First-principles data

Cmcm InBr(110) on a Fd-3m Si(110) substrate, lattice match 2 by r2SCAN+rVV10 with HSE06 band edges → valence offset (film less substrate) -0.0627 eV, conduction offset (film less substrate) 0.128 eV
Pa-3 MgSe2(100) on a Pm-3m SrTiO3(100) substrate by r2SCAN+rVV10 with HSE06 band edges → valence offset (film less substrate) 2.14 eV, conduction offset (film less substrate) 1.47 eV
MgIn2GeN4 (I-42m) by DFT (r2SCAN) → volume 13.6 Å³ per atom
R-3m RbSmO2(0001) on P-3m1 MgI2(0001) by r2SCAN+rVV10 → work of separation 0.124 J/m², shortest distance across 3.79 Å, interface dipole -0.900 eV